Simulation summary

At the r²SCAN level, In substituting for Sn in Cs4Au7Sn2 (R-3m) (1 in 4) shows a unit-cell edge length a of 6.942 Å, a c lattice constant of 29.68 Å, a mean distance between the dopant and its 4 nearest neighbours of 2.750 Å and a ΔV_atom/V_atom of 0.310 %. At the PBEsol level, Hg2Mg5ZnS4Te4 (P1) shows a mass density of 4.644 g/cm^3, an avg. NN distance r_NN of 2.527 Å, a unit-cell edge length a of 7.460 Å, a lattice constant b of 8.465 Å, a c lattice constant of 8.466 Å and an average bond length from Zn to its 4 closest atoms of 2.491 Å. According to PBE, Zr2Rh2BiSb (R3m) has a ΔH_f of -0.85 eV/atom. At the PBE level, the wurtzite GaP(11-20) surface (P6_3mc) (t_film = 11.6 Å) shows an E_vac − E_CBM of 3.89 eV. In the lab, GaP (F-43m) shows an electron affinity of 4 eV (300 K).